We ran DFT-LDA on intermetallic Ta5W2 (R-3m, #166) and found that its volume is 17 Å³ per atom.
When lithium silver iridium chloride (Li2AgIrCl6) (P-3m1, #164) is calculated with HSE (remark: without LO-TO splitting), the highest zone-center phonon is 360 cm⁻¹.
We ran r²SCAN on Mg3HfTi2Ir3Ga3 (Imm2, #44) and found that its formation energy is -0.6 eV per atom.
When gallium scandium indium nitride (GaScIn2N4) (Cm, #8) ((100) in-plane biaxial strain of +2%) is calculated with MACE-MPA-0 (machine-learned potential), the lowest optical phonon at the zone centre (negative if imaginary) is -25.36 cm⁻¹.